{"formula": "triclinic ruthenium niobium oxide (RuNbO₅)", "sg": "P-1, #2", "xc": "r²SCAN", "magnetic moment per atom [μB/atom]": 0.00}